Calculated properties

1. amorphous Si₃N₄ bearing 4.3 NH₂ groups and 4.3 NH groups per square nanometer, surface N atom (bonded to 3 Si; 3.7 Å below the adsorbate-free surface's top heavy atom) beside intact adsorbed Mo(NMe2)4, at a coverage of 0.86/nm²: r2SCAN on r2SCAN+rVV10 geometries (remark: one small patch, and a learned potential made the glass; the surface is metastable, as it has a lower form; partly dissociated, with a bond stretched by over 18%; a bond of the surface opens) Bader charge of N (ground state) -2.29 e, Bader charge of N (with the core hole, counting its charge) -1.72 e
2. sinoite (disilicon dinitride oxide), C-vacancy pair (C(N)–V(O)), in the q = -1 charge state: r2SCAN Bader charge of N (one atom 3.0 Å from the defect's centre) -2.31 e, Bader charge of N (one atom 3.2 Å from the defect's centre) -2.31 e, Bader charge of N (one atom 3.4 Å from the defect's centre) -2.31 e, Bader charge of N (mean over 2 atoms 3.5 Å from the defect's centre) -2.30 e, Bader charge of N (mean over 2 atoms 3.8 Å from the defect's centre) -2.30 e, Bader charge of O (one atom 3.9 Å from the defect's centre) -1.65 e
3. wurtzite aluminium nitride, Ta at the Al position (Ta(Al)), charge +2, atom: N with 1 Ta at 1.94 Å and 3 Al at 1.94 to 1.96 Å, 1.9 Å from the defect: r2SCAN Bader charge of N (ground state) -2.06 e, change in the Bader charge of N (from the perfect crystal) 0.34 e
4. bare TiN(100), surface N atom (bonded to 6 Ti; 2.2 Å below the surface's top heavy atom; one of 13 alike): r2SCAN on r2SCAN+rVV10 geometries Bader charge of N (ground state) -1.80 e, Bader charge of N (with the core hole, counting its charge) -1.51 e